First-principles data

r²SCAN predicts that Co<sub>7</sub>Pd<sub>4</sub>Ni<sub>3</sub> (No. 156) has a unit cell dimension a of 2.590 Å and a unit-cell parameter c of 29.10 Å.